| Compound | Space group | System | Theory | Remark | Result | measured |
|---|---|---|---|---|---|---|
| GdNbO4 | C2/c | Ir substituting for Nb, 1 in 4 | DFT-PBEsol | - | maximum local spin moment 6.883 Bohr magnetons | - |
| half-Heusler TiPtGe | F-43m, no. 216 | Na replacing Ti (Na_Ti), 1 out of 8 | rSCAN | doubtful: it includes the strain energy of another functional's geometry | energy of substitution 3.30 eV | - |
| HfPd2In(110) surface | P4/mmm, no. 123 | 7.1 Å thick layer | DFT-r2SCAN | - | mean NN distance 2.752 Å; extent of the slab's atomic coordinates along the surface normal 4.994 Å; minimum interatomic distance 2.679 Å | - |
| PbZr3O7 | P21/m, no. 11 | N replacing O (N_O) (site 6 of 7), 1 out of 28 | DFT-r2SCAN | - | total spin moment m_s of the cell 1 Bohr magnetons; maximum local spin moment 0.119 Bohr magnetons | - |
| Mg3TiRh4 | R-3m | (11-20) surface, 10.9 Å film | DFT-r2SCAN | - | mean NN distance 2.574 Å; extent of the slab's atomic coordinates along the surface normal 9.128 Å; minimum interatomic distance 2.487 Å | - |
| RuIrCo3 | Imm2, no. 44 | - | DFT-HSE06 | - | density of states within about 0.2 eV of the Fermi energy 0.374 states/eV per atom; electron spin polarization in an energy window around E_F -28.82 %; maximum local spin moment 2.186 Bohr magnetons | - |
| Ge2HfTiO6(11-20) surface | R3m, no. 160 | 8.4 Å thick layer | DFT-HSE06 | - | E_vac − E_VBM 4.72 eV | - |
| In3As2Sb(110) surface | Cmc21, no. 36 | 4.3 Å thick layer | HISS | - | EA 3.27 eV | - |
| Sc3RhPd2Ga3 | P-62m, no. 189 | neutral H at an interstitial site (H_i), 27-site supercell | DFT-r2SCAN | - | density of states within about 0.4 eV of the Fermi energy 0.584 states/eV per atom | - |
| SrCu4Sn2(101) surface | I4/mcm, no. 140 | 8.4 Å thick layer | DFT-HSE06 | - | E_vac − E_F 3.88 eV | - |
| B1 ThC(001) surface | - | 5.3 Å thick layer | DFT-r2SCAN | - | E_vac − E_F 2.59 eV | - |
| La2IrAu3Ga4 | P-4m2 | neutral Ga vacancy (site 1 of 3), 30-atom cell, from the pure elements | DFT-PBEsol | - | defect formation energy 1.57 eV | - |
| CsYSnCl6 | P312 | (11-20) surface, 3.6 Å film | DFT-HSE06 | doubtful: it includes the strain energy of another functional's geometry | surface formation energy 0.16 J m-2 | - |
| CdSiP2(110) surface | I-42d, no. 122 | 18.0 Å thick layer | DFT-HSE06 | - | EA 4.13 eV | - |
| 2H-SnS2 | - | - | r2SCAN+D3(BJ) | - | length of lattice vector a 3.658 Å; cell parameter along the c axis 5.938 Å | a = 3.647, c = 5.899 Å (2H) |
| BaSrSi | Pnma, no. 62 | neutral antisite Sr on the Ba sublattice (Sr_Ba), 24-atom cell, chemical potentials of the pure elements | r2SCAN+D3(BJ)-ATM | - | defect formation energy 0.07 eV | - |